{"formula": "cadmium mercury zinc sulfide (Cd3Hg4ZnS8)", "sg": "Pm", "case": "neutral interstitial Cu, 32-atom cell, from the pure elements", "xc": "DFT (LDA)", "remark": "doubtful: it includes the strain energy of another functional's geometry", "defect formation enthalpy ΔHf [eV]": 1.5}
{"formula": "CsMnO6At", "sg": "P312", "case": "neutral native O interstitial, 27-atom cell, from the pure elements", "xc": "BEEF-vdW", "remark": "doubtful: it includes the strain energy of another functional's geometry", "defect formation enthalpy ΔHf [eV]": 2.8}